Calculated properties

1. Sn2MnTe4 (C2/m), (100) slab, slab thickness = 6.8 Å: HSE12 magnetization M 0.52 μB/atom